{"formula": "lone Bi ad-atom on W(211)", "xc": "transition-state theory on r2SCAN+rVV10 with PBEsol's prefactor", "remark": "this method missed its lab check on barriers; the program warned about an electronic state; the slab's magnetism may be an artefact", "jump rate per path along the easiest diffusion direction at 25 °C [s⁻¹]": 1e+06, "jump rate per path along the easiest diffusion direction at 100 °C [s⁻¹]": 1.7e+07, "jump rate per path along the easiest diffusion direction at 250 °C [s⁻¹]": 4e+08, "jump rate per path along the easiest diffusion direction at 400 °C [s⁻¹]": 2.3e+09}
{"formula": "Au adatom on bare ZrN(100)", "xc": "transition-state theory on rev-vdW-DF2 with r2SCAN+rVV10's prefactor", "remark": "the same calculation in r2SCAN+rVV10 missed its lab check on barriers; the program warned about an electronic state; only a scale, as the barrier is under 3 kT", "jump rate per path along the easiest diffusion direction at 25 °C [s⁻¹]": 9.5e+10, "jump rate per path along the easiest diffusion direction at 100 °C [s⁻¹]": 1.6e+11, "jump rate per path along the easiest diffusion direction at 250 °C [s⁻¹]": 3e+11, "jump rate per path along the easiest diffusion direction at 400 °C [s⁻¹]": 4.1e+11}
{"formula": "Ge/β-Mo2N(001) (single adatom, clean surface)", "xc": "transition-state theory on rev-vdW-DF2", "remark": "the same calculation in r2SCAN+rVV10 missed its lab check on barriers", "jump rate per path along the easiest diffusion direction at 25 °C [s⁻¹]": 4.6e-09, "jump rate per path along the easiest diffusion direction at 100 °C [s⁻¹]": 7.6e-05, "jump rate per path along the easiest diffusion direction at 250 °C [s⁻¹]": 4.9, "jump rate per path along the easiest diffusion direction at 400 °C [s⁻¹]": 2300}
{"formula": "Ti monomer on monolayer MoSe2", "xc": "transition-state theory on HSE06//r2SCAN+rVV10 with r2SCAN+rVV10's prefactor", "remark": "the same calculation in r2SCAN+rVV10 missed its lab check on barriers", "jump rate per path along the easiest diffusion direction at 25 °C [s⁻¹]": 650000, "jump rate per path along the easiest diffusion direction at 100 °C [s⁻¹]": 1.9e+07, "jump rate per path along the easiest diffusion direction at 250 °C [s⁻¹]": 8.6e+08, "jump rate per path along the easiest diffusion direction at 400 °C [s⁻¹]": 7.3e+09}
{"formula": "Na adatom on bare InAs(110)", "xc": "transition-state theory on PBEsol with r2SCAN+rVV10's prefactor", "remark": "the same calculation in r2SCAN+rVV10 missed its lab check on barriers; the prefactor is assumed, and may be tenfold off; only a scale, as the barrier is under 3 kT", "jump rate per path along the easiest diffusion direction at 400 °C [s⁻¹]": 2.3e+11}
{"formula": "single Co adatom on 1 ML pseudomorphic Pd/Ru(0001)", "xc": "transition-state theory on RPBE with r2SCAN+rVV10's prefactor", "remark": "not checked against measurements; the added element's arrangement is assumed; only a scale, as the barrier is under 3 kT", "jump rate per path along the easiest diffusion direction at 25 °C [s⁻¹]": 1.4e+11, "jump rate per path along the easiest diffusion direction at 100 °C [s⁻¹]": 2.5e+11, "jump rate per path along the easiest diffusion direction at 250 °C [s⁻¹]": 4.5e+11}
{"formula": "a single Mo adatom on Pt(111) under 3% of biaxial compression", "xc": "transition-state theory on r2SCAN+rVV10", "remark": "not checked against measurements; functionals disagree on its spin", "jump rate per path along the easiest diffusion direction at 25 °C [s⁻¹]": 2.2e+10, "jump rate per path along the easiest diffusion direction at 100 °C [s⁻¹]": 5.7e+10}
{"formula": "a single Mn adatom on monolayer WSe2 under 1.5% of biaxial tension", "xc": "transition-state theory on HSE06//r2SCAN+rVV10 with r2SCAN+rVV10's prefactor", "remark": "the same calculation in r2SCAN+rVV10 missed its lab check on barriers; only a scale, as the barrier is under 3 kT", "jump rate per path along the easiest diffusion direction at 25 °C [s⁻¹]": 6.3e+12, "jump rate per path along the easiest diffusion direction at 100 °C [s⁻¹]": 6.3e+12, "jump rate per path along the easiest diffusion direction at 250 °C [s⁻¹]": 6.4e+12, "jump rate per path along the easiest diffusion direction at 400 °C [s⁻¹]": 6.4e+12}
{"formula": "Co adatom on pseudomorphic 2 ML Ru/Rh(111)", "xc": "transition-state theory on r2SCAN+rVV10 with PBEsol's prefactor", "remark": "not checked against measurements; the slab's magnetism may be an artefact; the added element's arrangement is assumed", "jump rate per path along the easiest diffusion direction at 25 °C [s⁻¹]": 1.3e+09, "jump rate per path along the easiest diffusion direction at 100 °C [s⁻¹]": 6.3e+09, "jump rate per path along the easiest diffusion direction at 250 °C [s⁻¹]": 3.8e+10, "jump rate per path along the easiest diffusion direction at 400 °C [s⁻¹]": 1e+11}
{"formula": "a single N adatom on Au(100)", "xc": "transition-state theory on PBEsol with r2SCAN+rVV10's prefactor", "remark": "the same calculation in r2SCAN+rVV10 missed its lab check on barriers", "jump rate per path along the easiest diffusion direction at 25 °C [s⁻¹]": 6.1e+07, "jump rate per path along the easiest diffusion direction at 100 °C [s⁻¹]": 6.6e+08, "jump rate per path along the easiest diffusion direction at 250 °C [s⁻¹]": 9.9e+09, "jump rate per path along the easiest diffusion direction at 400 °C [s⁻¹]": 4.5e+10}
{"formula": "lone Ag ad-atom on Re(0001)", "xc": "transition-state theory on PBEsol with r2SCAN+rVV10's prefactor", "remark": "the same calculation in r2SCAN+rVV10 missed its lab check on barriers", "jump rate per path along the easiest diffusion direction at 25 °C [s⁻¹]": 1.1e+10, "jump rate per path along the easiest diffusion direction at 100 °C [s⁻¹]": 2.9e+10}
{"formula": "single tungsten adatom on Mo(110) whose surface layer is a quarter Ir", "xc": "transition-state theory on RPBE with r2SCAN+rVV10's prefactor", "remark": "not checked against measurements; the added element's arrangement is assumed", "jump rate per path along the easiest diffusion direction at 25 °C [s⁻¹]": 1.1e-09, "jump rate per path along the easiest diffusion direction at 100 °C [s⁻¹]": 2.1e-05, "jump rate per path along the easiest diffusion direction at 250 °C [s⁻¹]": 1.7, "jump rate per path along the easiest diffusion direction at 400 °C [s⁻¹]": 870}
{"formula": "a single Sn adatom on θ-TaN(0001), with a full layer of NH in the places of the next N", "xc": "transition-state theory on rev-vdW-DF2", "remark": "the same calculation in r2SCAN+rVV10 missed its lab check on barriers; an idealized termination", "jump rate per path along the easiest diffusion direction at 25 °C [s⁻¹]": 1.3e+06, "jump rate per path along the easiest diffusion direction at 100 °C [s⁻¹]": 2.6e+07, "jump rate per path along the easiest diffusion direction at 250 °C [s⁻¹]": 7.8e+08, "jump rate per path along the easiest diffusion direction at 400 °C [s⁻¹]": 5.1e+09}
{"formula": "Ir monomer on monolayer MoTe2", "xc": "transition-state theory on rev-vdW-DF2", "remark": "the same calculation in r2SCAN+rVV10 missed its lab check on barriers; the prefactor is assumed, and may be tenfold off", "jump rate per path along the easiest diffusion direction at 25 °C [s⁻¹]": 2.3e-06, "jump rate per path along the easiest diffusion direction at 100 °C [s⁻¹]": 0.015, "jump rate per path along the easiest diffusion direction at 250 °C [s⁻¹]": 340, "jump rate per path along the easiest diffusion direction at 400 °C [s⁻¹]": 97000}
{"formula": "isolated Al adatom on Ir(111) under 1.5% biaxial tensile strain", "xc": "transition-state theory on PBEsol with r2SCAN+rVV10's prefactor", "remark": "not checked against measurements", "jump rate per path along the easiest diffusion direction at 25 °C [s⁻¹]": 7e+07, "jump rate per path along the easiest diffusion direction at 100 °C [s⁻¹]": 6.6e+08, "jump rate per path along the easiest diffusion direction at 250 °C [s⁻¹]": 8.5e+09, "jump rate per path along the easiest diffusion direction at 400 °C [s⁻¹]": 3.5e+10}
{"formula": "single W adatom on 1 ML pseudomorphic Ir/Cu(111)", "xc": "transition-state theory on PBEsol", "remark": "not checked against measurements; the adatom is metastable, as it's lower once it enters or rearranges the surface; the adatom is partly embedded, or the surface buckles under it; the added element's arrangement is assumed; the prefactor is assumed, and may be tenfold off", "jump rate per path along the easiest diffusion direction at 25 °C [s⁻¹]": 380000, "jump rate per path along the easiest diffusion direction at 100 °C [s⁻¹]": 1.3e+07, "jump rate per path along the easiest diffusion direction at 250 °C [s⁻¹]": 8.4e+08, "jump rate per path along the easiest diffusion direction at 400 °C [s⁻¹]": 8.9e+09}